Within HSE06 on r²SCAN geometries, a Zn atom (with a share of the trapped electrons; neighbours O at 2.03, 2.13 and 2.15 Å; nearest metal Ga at 2.51 Å; 1.64 Å from the defect) at an O vacancy holding one H (charge -1; as H on metal; the missing O was bonded to 1 Ga and 2 Zn; nearest metals Zn at 1.6 Å, Ga at 1.7 Å, Zn at 2.1 Å, Zn at 2.8 Å and Zn at 3.7 Å) in amorphous InGaZnO4 with a low mass density of 5.24 g cm⁻³ (remark: such values missed their lab check; a learned potential made the glass; it may ionize in a larger cell; metals trap two of the electrons, and in HSE06 such forms are almost never as stable as charge +1) is found to have a ⁶⁷Zn quadrupolar coupling constant C_Q of -22.5 MHz and a η (EFG) of 0.77.
A Zn atom (bonded to 3 O and 1 H; to 4 O without the defect; 1.74 Å from the defect) at an O vacancy holding one H (charge +1; as H on metal; the missing O was bonded to 1 Ga and 2 Zn; nearest metals Zn at 1.9 Å, Ga at 1.9 Å, Zn at 2.3 Å, Zn at 3.5 Å and In at 3.6 Å) in amorphous multicomponent oxide with In, Ga and Zn cations in a mole ratio of 1:1:4 was studied in DFT-r2SCAN (remark: such values missed their lab check; a learned potential made the glass), where its ⁶⁷Zn quadrupolar coupling constant C_Q equals 12.6 MHz and its η (EFG) equals 0.15.
A Zn atom (bonded to 5 O; 3.98 Å from the defect) at interstitial H (charge -1; as a hydroxyl; nearest metals Zn at 2.4 Å, Zn at 2.5 Å, Ga at 2.8 Å, Ga at 2.9 Å and Zn at 2.9 Å) in amorphous multicomponent oxide with In, Ga and Zn cations in a mole ratio of 1:3:6 was studied in HSE06 on r²SCAN geometries (remark: such values missed their lab check; a learned potential made the glass; it may ionize in a larger cell; metals trap two of the electrons, and in HSE06 such forms are almost never as stable as charge +1), where its ⁶⁷Zn quadrupolar coupling constant C_Q equals -10.6 MHz.
Within HSE06 on r²SCAN geometries, a Zn atom (bonded to 4 O; 2.69 Å from the defect) (the higher in coupling of 2 such) at an O vacancy holding one H (charge +1; as H on metal; the missing O was bonded to 2 In and 1 Zn; nearest metals Zn at 1.8 Å, In at 2.1 Å, Zn at 2.7 Å, In at 2.7 Å and Zn at 2.9 Å) in amorphous InZnO_x (In/Zn = 1/3) (remark: such values missed their lab check; a learned potential made the glass; includes a lasting rearrangement of the glass) is found to have a ⁶⁷Zn quadrupolar coupling constant C_Q of 16.1 MHz.
Within HSE06 on r²SCAN geometries, a Zn atom (bonded to 4 O; 3.43 Å from the defect) at an O vacancy (charge 0; the missing O was bonded to 2 In and 2 Zn; nearest metals Zn at 1.6 Å, In at 2.0 Å, Zn at 2.1 Å, In at 2.3 Å and Zn at 3.4 Å) in amorphous In-Zn oxide (In:Zn = 1:1) (remark: such values missed their lab check; a learned potential made the glass; it may ionize in a larger cell) is found to have a ⁶⁷Zn quadrupolar coupling constant C_Q of 22.9 MHz.
A Zn atom (bonded to 4 O; 3.79 Å from the defect) at an O vacancy holding one H (charge +1; as H on metal; the missing O was bonded to 2 In and 1 Ga; nearest metals In at 2.0 Å, In at 2.4 Å, Ga at 2.4 Å, Ga at 3.2 Å and Zn at 3.5 Å) in amorphous multicomponent oxide with In, Ga and Zn cations in a mole ratio of 3:1:2 was studied in HSE06 on r²SCAN geometries (remark: such values missed their lab check; a learned potential made the glass), where its ⁶⁷Zn quadrupolar coupling constant C_Q equals 25.3 MHz.
A Zn atom (bonded to 4 O at 1.97 to 2.11 Å) in amorphous multicomponent oxide with In, Ga and Zn cations in a mole ratio of 2:1:1 (defect-free quenched configuration #3) was studied in DFT-r2SCAN (remark: such values missed their lab check; a learned potential made the glass), where its ⁶⁷Zn quadrupolar coupling constant C_Q equals 13.2 MHz and its η (EFG) equals 0.66.
A Zn atom (with a share of the trapped electrons; neighbours O at 1.93, 1.98 and 2.01 Å; nearest metal In at 2.77 Å; 2.1 Å from the defect) at an O vacancy (charge 0; the missing O was bonded to 3 In and 1 Zn; nearest metals In at 1.2 Å, Zn at 2.1 Å, In at 2.3 Å, In at 3.1 Å and In at 3.2 Å) in amorphous InZnO_x (In/Zn = 1/2) was studied in DFT-r2SCAN (remark: such values missed their lab check; a learned potential made the glass; the structure isn't a minimum in HSE06), where its ⁶⁷Zn quadrupolar coupling constant C_Q equals 18.4 MHz and its η (EFG) equals 0.19.
Within LAK on r²SCAN geometries, a Zn atom (bonded to 4 O at 1.92 to 2.46 Å) in amorphous GaZnO_x (Ga/Zn = 1/1) (defect-free quenched configuration #1) (remark: such values missed their lab check; a learned potential made the glass) is found to have a ⁶⁷Zn quadrupolar coupling constant C_Q of 36.6 MHz.
Within HSE06 on r²SCAN geometries, a Zn atom (neighbours O at 1.93, 1.97, 2.05 and 2.05 Å; nearest metal Ga at 3.16 Å; 2.48 Å from the defect) at interstitial H (charge +1; as a hydroxyl; nearest metals Zn at 2.4 Å, Zn at 2.5 Å, Zn at 2.6 Å, In at 2.8 Å and In at 3.6 Å) in amorphous In-Ga-Zn oxide (In:Ga:Zn = 4:2:3) (remark: such values missed their lab check; a learned potential made the glass; includes a lasting rearrangement of the glass) is found to have a ⁶⁷Zn quadrupolar coupling constant C_Q of -11.0 MHz and a η (EFG) of 0.77.
Within HSE06 on r²SCAN geometries, a Zn atom (bonded to 4 O; 3.82 Å from the defect) at an O vacancy (charge 0; the missing O was bonded to 2 In and 2 Zn; nearest metals Zn at 2.1 Å, In at 2.3 Å, Zn at 2.3 Å, In at 2.5 Å and Zn at 2.9 Å) in amorphous multicomponent oxide with In, Ga and Zn cations in a mole ratio of 5:1:6 (remark: such values missed their lab check; a learned potential made the glass; it may ionize in a larger cell) is found to have a ⁶⁷Zn quadrupolar coupling constant C_Q of 20.5 MHz.
A Zn atom (bonded to 4 O; 1.87 Å from the defect) at an O vacancy (charge +2; the missing O was bonded to 3 In and 1 Zn; nearest metals Zn at 1.9 Å, In at 2.1 Å, In at 2.4 Å, In at 2.9 Å and In at 3.3 Å) in amorphous InZnO_x (In/Zn = 2/1) was studied in DFT-r2SCAN (remark: such values missed their lab check; a learned potential made the glass; includes a lasting rearrangement of the glass), where its ⁶⁷Zn quadrupolar coupling constant C_Q equals -11.4 MHz and its η (EFG) equals 0.80.